r2SCAN+rVV10 predicts that YF3(001) (β-YF3 structure) covered by Rh(111) (remark: this method failed a lab check: a work of adhesion's change between two substrates) has a W_sep of 0.79 J/m2, a Wad (capped at 2γ_metal) of 0.79 J/m2 and a Young's contact angle of 135 °.